ScCp3 adsorbed on Al/Sc-terminated Al3Sc(111) precovered with 10.3 Sc per nm², 2.03 nm² cell; rev-vdW-DF2 (remark: an adsorbed state may be short-lived; it may split as it lands); shortest bond from adsorbate Sc to surface Sc 3.00 Å; shortest bond from adsorbate C to surface Sc 2.21 Å; shortest bond from adsorbate H to surface Sc 2.06 Å; longest Sc-C bond length within the adsorbate 2.49 Å; longest C-C bond length within the adsorbate 1.56 Å; longest Sc-H bond length within the adsorbate 2.10 Å